Computed values

We ran rev-vdW-DF2 on the band of the O-H stretch of weakly hydrogen-bonded OH bonded to Si (the highest in wavenumber of 3 such; one mode per cell) at the reacting site after the step Hf-O-H* + TiCl4 → Hf-O-TiCl3* + HCl (earlier: HfCl4 binds at O-H and loses Cl as HCl, then H2O replaces the grafted group's Cl with OH, releasing HCl (three times)) on α-cristobalite SiO<sub>2</sub>(101) slab bearing 4.9 single silanols (≡Si-OH) per square nanometer of surface (computational cell 1.6 nm² in area) (remark: not checked against measurements; the product may have lower forms) and found that its I<sub>IR</sub> per cell (E ⊥ surface) is 14 km/mol.